4H-carborundum [P6<sub>3</sub>mc], C–B complex (C<sub>Si</sub>–B<sub>Si</sub>), 4H polytype, charge 0, spin 1/2, on the quasi-cubic site of Si and the quasi-cubic site of Si, about C1 symmetry, nucleus: Si with 4 C at 1.88 to 1.92 Å, 4.31 Å from the atom with the most spin / HSE (remark: the isotropic part lacks core polarization) / ²⁹Si A-tensor principal component of least magnitude -13.7 MHz / median-magnitude eigenvalue of A(²⁹Si) -14.0 MHz / ²⁹Si principal hyperfine coupling constant of largest magnitude -21.6 MHz
beta-trisilicon tetranitride, Ge–B complex (Ge<sub>Si</sub>–B<sub>Si</sub>), charge 0, spin 1/2, about Cs symmetry, nucleus: Si with 4 N at 1.72 to 1.74 Å, 3.5 Å from the atom with the most spin, mean of 2 alike / HSE (remark: the isotropic part lacks core polarization) / ²⁹Si A-tensor principal component of least magnitude 3.03 MHz / median-magnitude eigenvalue of A(²⁹Si) 4.19 MHz / ²⁹Si principal hyperfine coupling constant of largest magnitude 4.30 MHz